Calculated properties

PbCl2 [P42/mnm]
functional: LDA
hole mass (harmonic mean over directions): 1.242 m_e

BaMgSe2 [R-3m, rhombohedral]
functional: PBEsol
hole mass (harmonic mean over directions): 0.330 m_e

ZnCdSc4Se8 [C2, monoclinic], at the lattice parameters of ZnCdIn4Se8
functional: PBE
remark: doubtful
hole mass (harmonic mean over directions): 2.707 m_e

GeC7 [P-43m, cubic]
functional: PBE
hole mass (harmonic mean over directions): 0.351 m_e

InGaAl2Se6 [Pm]
functional: GLLB-SC
hole mass (harmonic mean over directions): 0.797 m_e

Pb2ZrHfO6 [P4/mmm, tetragonal]
functional: WC
remark: doubtful
hole mass (harmonic mean over directions): 1.671 m_e

ZrGeSi2O8 [C2/m, monoclinic], +0.8% equibiaxial strain in (001)
functional: GLLB-SC
hole mass (harmonic mean over directions): 1.861 m_e

TlCu3HfSe4 [P-43m, cubic]
functional: revPBE
hole mass (harmonic mean over directions): 0.765 m_e

ZnSiS3 [Cc], +3% uniaxial strain along [001]
functional: PBEsol
remark: doubtful
hole mass (harmonic mean over directions): 1.516 m_e

NaLaSn2O6 [Amm2]
functional: PBE
remark: doubtful
hole mass (harmonic mean over directions): 2.471 m_e

Ge3Sn2SiN8 [Pm], +2% uniaxial strain along [100]
functional: PBEsol+D3(BJ)
remark: doubtful
hole mass (harmonic mean over directions): 3.759 m_e

Hf3TiO8 [C222, orthorhombic]
functional: PW91
remark: doubtful
hole mass (harmonic mean over directions): 2.838 m_e

open-framework Si (Si24) [Cmcm]
functional: PBEsol
hole mass (harmonic mean over directions): 0.296 m_e
experiment: Si (Fd-3m): hole mass 0.49 m_e (300 K)

BaSe2 [I4/mmm, tetragonal]
functional: r2SCAN
hole mass (harmonic mean over directions): 0.829 m_e

Li4AgF5 [C2/m]
functional: PBEsol
remark: doubtful
hole mass (harmonic mean over directions): 5.657 m_e

In3GaSe2S2 [R3m, rhombohedral]
functional: r2SCAN+D3(BJ)
hole mass (harmonic mean over directions): 0.342 m_e